DFT results

AsO6PtSr in P312, trigonal; DFT-r2SCAN; E_form -1.54 eV/atom
Tl2Y4Cu4S9 in C2/m; DFT-r2SCAN; average volume per atom 21.4 Å³ per atom
Ba2F12V3 in P-1, triclinic; r2SCAN+U; elastic modulus c45 -4.8 GPa; elastic modulus c46 0.9 GPa; elastic modulus c56 -4.9 GPa
NPtSr in P4/mmm, tetragonal; DFT-r2SCAN; bulk modulus B 100 GPa